Simulation summary

According to r²SCAN ΔSCF on r²SCAN+rVV10 geometries, a Cl atom (bonded to Ti, and to Hf of the surface) of intact adsorbed TiCl4 on clean monoclinic HfO2(001) slab (adsorbed at a surface density of 0.95 × 10¹⁴ per cm²) (remark: its lab check passed, but had no case like this; the surface is metastable, as it has a lower form; at best metastable, as a reacted form is lower) has a Cl 2p3/2 core-level binding energy (CLBE, from the surface's pre-adsorption vacuum level, aligned to one measured peak) of 204.91 eV. At the r²SCAN ΔSCF on r²SCAN+rVV10 geometries level, a Cl atom (bonded to H and 3 F) of intact adsorbed ClF3 on Si0.5Ge0.5(100), with OH on each dimer's Si and H on its Ge, on alternate sides of the row (coverage 0.82 per nm²) (remark: one random arrangement of the alloy; at best metastable, as a reacted form is lower; less sure, as electrons probably drifted into a level that the hole pulls down) shows a Cl 2p3/2 core-level binding energy (CLBE, from the surface's pre-adsorption vacuum level, aligned to one measured peak) of 206.32 eV.